Computed values

Zn8CuTi2 (C2/m) by DFT (r2SCAN) => Ti 3d orbital occupancy per atom 3.3, band center ε_3d − E_F of occupied Ti states -1.55 eV, Cu 3d orbital occupancy per atom 9.8, band center ε_3d − E_F of occupied Cu states -3.39 eV, Zn 3d orbital occupancy per atom 10, band center ε_3d − E_F of occupied Zn states -7.70 eV
VTi7N8 (Fm-3m) by DFT (r2SCAN) => mean atoms-in-molecules (AIM) basin volume for Ti 7.6 Å^3, mean atoms-in-molecules (AIM) basin volume for V 8.2 Å^3, mean atoms-in-molecules (AIM) basin volume for N 11.2 Å^3
Eu2SiTe2S2 (P21/m) by r2SCAN+rVV10 => mean atomic volume 26.8 A^3/atom
Ag2La2Si3 (Cmcm) by DFT (r2SCAN) => absorption cross section per particle volume (C_abs/V) for a small sphere immersed in water, 400 to 700 nm 13 μm²/μm³, absorption cross section per particle volume (C_abs/V) for a small sphere immersed in water, 700 to 1350 nm 4.9 μm²/μm³
orthorhombic copper cadmium germanium sulfide by DFT (r2SCAN) => ∂E_g/∂p 54.9 meV/GPa, calculated volume deformation potential of the band gap a_V -4.18 eV, calculated rate of change of the minimum vertical gap with the natural logarithm of volume -4.18 eV, bulk modulus −V(∂P/∂V) 76.2 GPa
InZr4S8 (R-3m) by r2SCAN+rVV10 (remark: metallic, and in good metals electrons carry most of the heat) => B/G 0.82, v_l 3.71 km s⁻¹, transverse acoustic velocity 2.53 km s⁻¹, Debye velocity 2.76 km s⁻¹, Θ_D 281 K, theoretical minimum κ_L 0.57 W m⁻¹ K⁻¹
ZnAuSc2 (Pmmn) by DFT (r2SCAN) => E_f -0.65 eV atom⁻¹
Ga3CuCa3 (C2/m) by DFT (r2SCAN) => reflectance (λ = 450 nm) 52 %, reflectance (λ = 550 nm) 59 %, reflectance (λ = 633 nm) 61 %, reflectance (λ = 650 nm) 62 %
Al5RhNiSr (Imm2) by DFT (r2SCAN) => Ni 3d orbital occupancy per atom 8.9, band center ε_3d − E_F of occupied Ni states -2.21 eV, Rh 4d orbital occupancy per atom 8.6, band center ε_4d − E_F of occupied Rh states -3.06 eV, Al 3p orbital occupancy per atom 2.2, band center ε_3p − E_F of occupied Al states -3.17 eV
Mn5Li6O10 (Cm) by r2SCAN+U => DOS effective mass m_d* of the conduction band 5.7 mₑ, effective density of states for electrons at T = 300 K 3.4e+20 cm^-3, energy difference from the first conduction band to the next with the same spin 0.02 eV, effective mass of holes 17 mₑ, m_h* (DOS) 13 mₑ, effective density of states in the valence band at 300 K 1.1e+21 cm^-3
Fe3Co2P6TeO24 (P1) by r2SCAN+U shifted to the HSE06 gap => refractive index (589 nm, 32° from c) 1.93, n (λ = 589 nm, E at 58° to a) 1.99, refractive index (589 nm, 58° from c) 2.00
Zn3PdHf4 (P4/mmm) by DFT (r2SCAN) => logarithmic volume derivative of the magnetic moment 2.38, bulk modulus −V(∂P/∂V) 132 GPa